a bilayer of MoSiGeN4 (N-Si-N-Mo-N-Ge-N from the bottom) on MoSiGeN4 (N-Ge-N-Mo-N-Si-N from the bottom) in AbBcBbA BcCaCcB stacking (atomic planes listed from the bottom, A/B/C for anions and a/b/c for cations) was studied in DFT-LDA (remark: not checked against measurements), where its VBM relative to the vacuum level above equals -5.727 eV and its conduction band minimum relative to the top vacuum level equals -4.558 eV.

a bilayer of WSiGeN4 (N-Si-N-W-N-Ge-N from the bottom) on MoSi2N4 in AbBcBbA BcCaCcB stacking (atomic planes listed from the bottom, A/B/C for anions, layers strained to share one in-plane unit cell) was studied in HSE06 on r²SCAN+rVV10 geometries (remark: not checked against measurements), where its valence band maximum at the Γ point with respect to the top-surface vacuum level equals -5.994 eV, its contribution of layer 1 from the bottom to the valence band maximum equals 4 %, its contribution of layer 2 from the bottom to the valence band maximum equals 96 %, its energy of the conduction band bottom at K with the top-side vacuum level set to zero equals -4.043 eV, its share of the CBM partial charge density in layer 1 from the bottom equals 100 % and its share of the CBM partial charge density in layer 2 from the bottom equals 0.00 %.

Within rev-vdW-DF2 with spin-orbit coupling, a parallel bilayer of H-WTe2 on GaS in AbbA BcB stacking (atomic planes listed from the bottom, A/B/C for anions, layers strained to share one in-plane unit cell) (remark: not checked against measurements) is found to have an energy of the valence band top at K measured from the vacuum level above of -4.666 eV, a contribution of layer 1 from the bottom to the valence band maximum of 0.00 %, a contribution of layer 2 from the bottom to the valence band maximum of 100 %, an energy of the conduction band bottom at K with the top-side vacuum level set to zero of -3.965 eV, a share of the CBM partial charge density in layer 1 from the bottom of 0.00 % and a share of the CBM partial charge density in layer 2 from the bottom of 100 %.

a bilayer of GaSe-type GaInS2 (S-Ga-In-S from the bottom) in AbbA BaaB stacking (atomic planes listed from the bottom, A/B/C for anions and a/b/c for cations) was studied in optB86b-vdW (remark: not checked against measurements), where its VBM relative to the vacuum level above equals -6.549 eV and its conduction band minimum relative to the top vacuum level equals -5.138 eV.

Within r²SCAN+rVV10, a bilayer of GaSe-type Ga2SeTe (Se-Ga-Ga-Te from the bottom) on SnSe2 in AbC AccA stacking (sites lettered from the bottom, anions in capitals, strained to a common lattice) (remark: not checked against measurements) is found to have a valence band maximum at the Γ point with respect to the top-surface vacuum level of -5.161 eV, a contribution of layer 1 from the bottom to the valence band maximum of 0.00 %, a contribution of layer 2 from the bottom to the valence band maximum of 100 %, a CBM energy at the M point referenced to the top-surface vacuum level of -4.880 eV, a share of the CBM partial charge density in layer 1 from the bottom of 96 % and a share of the CBM partial charge density in layer 2 from the bottom of 4 %.

a single SnSe2 sheet on a polar monolayer In2Te3 substrate of the α-In2Se3 structure type ((2×2)/(√3×√3)R30° supercell, polar layer strained to match, polarization pointing away from SnSe2 on its octahedral side) was studied in HSE06 on r²SCAN+rVV10 geometries (remark: not checked against measurements), where its valence band maximum relative to the vacuum above (at 0.50 of the way from Γ to K in the supercell's folded zone) equals -6.127 eV, its contribution of layer 1 from the bottom to the valence band maximum equals 100 %, its contribution of layer 2 from the bottom to the valence band maximum equals 0.00 %, its conduction band edge position at the folded-zone centre, referred to the vacuum above the upper surface equals -5.090 eV, its share of the CBM partial charge density in layer 1 from the bottom equals 1 % and its share of the CBM partial charge density in layer 2 from the bottom equals 99 %.

a bilayer of HfSSe (S-Hf-Se from the bottom) in AbC BaC stacking (atomic planes listed from the bottom, A/B/C for anions and a/b/c for cations) was studied in rev-vdW-DF2 (remark: not checked against measurements), where its VBM relative to the vacuum level above equals -5.909 eV and its conduction band minimum relative to the top vacuum level equals -5.270 eV.

an AbC BcA-stacked parallel bilayer of CdI2-structured ZnBr2 on SnS2 (atomic planes listed from the bottom, A/B/C for anions, layers strained to share one in-plane unit cell) was studied in rev-vdW-DF2 with spin-orbit coupling (remark: not checked against measurements), where its VBM with respect to the top-side vacuum level (at 0.28 of the way from Γ to M) equals -6.887 eV, its contribution of layer 1 from the bottom to the valence band maximum equals 93 %, its contribution of layer 2 from the bottom to the valence band maximum equals 7 %, its CBM energy at the M point referenced to the top-surface vacuum level equals -5.419 eV, its share of the CBM partial charge density in layer 1 from the bottom equals 98 % and its share of the CBM partial charge density in layer 2 from the bottom equals 2 %.

Within rev-vdW-DF2, a PtSSe/PtSe2 van der Waals bilayer in AbC AbC stacking, upper PtSSe layer with S facing PtSe2, Se facing vacuum and Pt in between (atomic planes listed from the bottom, A/B/C for anions, layers strained to share one in-plane unit cell) (remark: not checked against measurements) is found to have a VBM relative to the vacuum level above of -4.826 eV and a conduction band minimum relative to the top vacuum level of -4.527 eV.

Within rev-vdW-DF2, PtSSe (Se-Pt-S upward) on SnS2, AbC BaC stacked heterobilayer (atomic planes listed from the bottom, A/B/C for anions, layers strained to share one in-plane unit cell) (remark: not checked against measurements) is found to have a VBM relative to the vacuum level above of -6.549 eV and a conduction band minimum relative to the top vacuum level of -6.308 eV.

a bilayer of BiTeBr (Br-Bi-Te from the bottom) on BiTeBr (Te-Bi-Br from the bottom) in AbC BcA stacking (sites lettered from the bottom, anions in capitals) was studied in optB86b-vdW (remark: not checked against measurements), where its VBM relative to the vacuum level above equals -5.781 eV and its conduction band minimum relative to the top vacuum level equals -4.228 eV.

Within r²SCAN+rVV10, a bilayer of PtSSe (S-Pt-Se from the bottom) on GaS in AbbA BcA stacking (sites lettered from the bottom, anions in capitals, strained to a common lattice) (remark: not checked against measurements) is found to have a VBM relative to the vacuum level above (at 0.23 of the way from Γ to K) of -5.496 eV, a contribution of layer 1 from the bottom to the valence band maximum of 43 %, a contribution of layer 2 from the bottom to the valence band maximum of 57 %, a conduction band minimum at 0.77 of the way along Γ–K relative to the top vacuum level of -4.116 eV, a share of the CBM partial charge density in layer 1 from the bottom of 2 % and a share of the CBM partial charge density in layer 2 from the bottom of 98 %.

a bilayer of H-MoSTe (S-Mo-Te from the bottom) on H-MoSTe (Te-Mo-S from the bottom) in AbA CbC stacking (atomic planes listed from the bottom, A/B/C for anions and a/b/c for cations) was studied in optB86b-vdW (remark: not checked against measurements), where its VBM relative to the vacuum level above equals -3.768 eV and its conduction band minimum relative to the top vacuum level equals -3.563 eV.

1L CuSbP2S6 (CuInP2S6 prototype) (polar-start relaxation, P pointing up) was studied in DFT-LDA (remark: not checked against measurements; another form is lower than the polar one), where its VBM relative to the vacuum level above equals -5.722 eV and its conduction band minimum relative to the top vacuum level equals -4.044 eV.

Within r2SCAN meta-GGA, monolayer Ga2SeTe2 in the α-In2Se3 structure with atomic sequence Te–Ga–Se–Ga–Te from bottom to top (relaxed starting from the polar arrangement, bottom metal 4-fold, top metal 6-fold coordinated) (remark: not checked against measurements; the polar form is unstable; another form is lower than the polar one) is found to have a VBM relative to the vacuum level above of -5.699 eV and a conduction band minimum relative to the top vacuum level of -4.769 eV.

Within HSE06 on r²SCAN+rVV10 geometries, a bilayer of ZrSSe (Se-Zr-S from the bottom) on ZrSSe (S-Zr-Se from the bottom) in AbC BcA stacking (atomic planes listed from the bottom, A/B/C for anions and a/b/c for cations) (remark: not checked against measurements) is found to have a valence band maximum at the Γ point with respect to the top-surface vacuum level of -6.392 eV, a contribution of layer 1 from the bottom to the valence band maximum of 50 %, a contribution of layer 2 from the bottom to the valence band maximum of 50 %, a CBM energy at the M point referenced to the top-surface vacuum level of -5.035 eV, a share of the CBM partial charge density in layer 1 from the bottom of 50 % and a share of the CBM partial charge density in layer 2 from the bottom of 50 %.